DFT results

Compound  Symmetry  System  Functional  Remark  Mean density of states in a window of roughly ±0.2 eV centred on EF [states/eV per atom]  Spin polarisation in the vicinity of the Fermi level [%]  Largest single-site spin moment (m_max) [μB]
(112̄0)-oriented Fe₂Co surface  No. 187  4.9 Å film  DFT-r2SCAN  doubtful  0.628  -40.77  3.215